Simulation summary

1. potassium sodium lithium telluride KNaLi2Te2 [P4mm, tetragonal]: WC ΔEf -1.02 eV atom⁻¹